Computed values

| formula | space group | theory | result |
|---|---|---|---|
| Na3As | P63/mmc | r²SCAN with independent particles and r²SCAN's gap | ion-clamped dielectric constant within the independent-particle approximation (IPA) 7.59; difference in optical absorption threshold between polarizations 0.22 eV |
| NaBiTi$_2$O$_6$ | No. 146 | r²SCANh | mean atomic volume 11.7 Å^3/atom |
| Na2LiSn3 | I41/amd | DFT-r2SCAN | plasma energy ħω_p (r2SCAN) 3.37 eV; r2SCAN resistivity of a square wire of width 8 nm at 300 K 58.8 micro-ohm cm; electrical resistivity due to phonon scattering at 77 K, calculated with Ziman's formula and the r2SCAN functional 9.99 micro-ohm cm; temperature coefficient of resistivity (TCR) due to electron-phonon scattering at 300 K, calculated with r2SCAN 0.347 % per K; electron transport lifetime τ$_{tr}$ at 300 K (Drude model, r2SCAN) 9.0 fs; resistivity anisotropy ρ$_{max}$/ρ$_{min}$ 2.47 |
| Tl3Te4Br | P4/mmm | r²SCAN+rVV10 | formation energy from the elements -0.33 eV per atom |
| Nd$_2$Zn$_3$P$_4$ | No. 194 | r²SCANh | calculated density 5.27 g/cm^3 |
| LiMg$_2$ReO$_6$ | No. 146 | DFT-r2SCAN | calculated density 5.44 g/cm^3; energy above the convex hull of competing phases 53 meV per atom; cohesion energy 5.29 eV per atom |
| SrSnF$_4$ | No. 129 | DFT-HSE06 | calculated E$_{gap}$ 4.52 eV |
| KTe | No. 63 | r²SCAN+rVV10 | smallest principal value of ħω_p 0.37 eV; integrated solar absorptance A$_{sol}$ of an optically flat surface 76 %; −Re(ε)/Im(ε) at a wavelength of 633 nm 0.00; R(633 nm) 16 %; visible light transmittance of a film 10 nm thick 63 %; ΔR between polarizations at 633 nm 15 points |